Computed values

WMoO6, sheet, -0.75% biaxial strain in its plane | DFT (PBEsol) | mean nearest-neighbour distance 1.778 angstrom | thickness d from the bottommost to the topmost atom 6.385 angstrom | d_min(W–first shell) 1.697 angstrom | distance from tungsten to the furthest atom in its first coordination sphere 1.966 angstrom
hexagonal V2WMoS8 (vanadium tungsten molybdenum sulfide) in P-6m2, no. 187, -3% biaxial (0001) strain at constant perpendicular cell length | PBE+D3(BJ) | mean nearest-neighbour distance 2.348 angstrom | d_min(W–first shell) 2.386 angstrom | distance from tungsten to the furthest atom in its first coordination sphere 2.386 angstrom